triclinic Ag2CdSiSe3S (011) in P1; r2SCAN; surface energy: 0.33 J/m2
α-Mg3Bi2 in P-3m1, (0001) surface; r²SCAN+rVV10; ionization energy: 4.00 eV
orthorhombic ZrCoGe in Pnma; r²SCAN, from the Fermi surface; mean plasma frequency: 2.32 eV
epsilon-FeSi in P213, no spin; r2SCAN; density: 6.53 g/cm³; cohesive energy: 4.94 eV/atom; vs experiment: FeSi (fersilicite, P213): density 6.18 g/cm³ (calculated from unit cell, X-ray density)
Ag2InGaSe4 in I-4; r2SCAN; energy of formation: -0.54 eV/atom
rhombohedral indium monoselenide; G0W0 with spin-orbit coupling; calculated band gap: 1.42 eV; vs experiment: band gap 1.32 eV (rhombohedral, indirect)
tetragonal Pt4SeS3 in P-4m2; r2SCAN; shear modulus: 32 GPa; Young's modulus: 90 GPa
hexagonal Au2Ga3 in P6_3/mmc; r²SCAN, with independent particles; film's extinction coefficient k at 193 nm: 1.71; film's refractive index n at 193 nm: 1.02; thickness for an optical density of 3 at 193 nm: 66 nm
SrLa2Te3 in P-3m1; the Boltzmann equation for a metal (on r²SCAN's electron-phonon coupling, with PBEsol's spin-orbit correction); mean free path of electrons at 300 K in r2SCAN, with any correction for spin-orbit coupling: 5.3 nm; phonon-limited resistivity at 300 K: 70.61 μΩ cm; resistivity at 300 K of a square wire 8 nm wide in r2SCAN, with any correction for spin-orbit coupling: 74.8 μΩ cm; Drude lifetime of the electrons at 300 K in r2SCAN, with any correction for spin-orbit coupling: 10.6 fs; ratio of the highest to the lowest resistivity by direction in r2SCAN, with any correction for spin-orbit coupling: 5.76; phonon-limited resistivity at 300 K along the best direction in r2SCAN, with any correction for spin-orbit coupling: 51.16 μΩ cm
tetragonal AgAl3P2Te2 in P-4m2; r2SCAN; volume: 25.2 Å³/atom
tetragonal Ca3ErPd4 in P4/mmm; r2SCAN; resistivity at 300 K of a square wire 8 nm wide in r2SCAN, with any correction for spin-orbit coupling: 14.9 μΩ cm; Drude lifetime of the electrons at 300 K in r2SCAN, with any correction for spin-orbit coupling: 22.9 fs; phonon-limited resistivity at 77 K by Ziman's formula in r2SCAN, with any correction for spin-orbit coupling: 1.96 μΩ cm; plasma energy in r2SCAN: 4.85 eV; rise of the phonon-limited resistivity with temperature at 300 K in r2SCAN, with any correction for spin-orbit coupling: 0.343 % per K; ratio of the highest to the lowest resistivity by direction in r2SCAN, with any correction for spin-orbit coupling: 1.25
monoclinic SbTe2S6 in C2/m; vdW-DF-cx; volume: 23.9 Å³/atom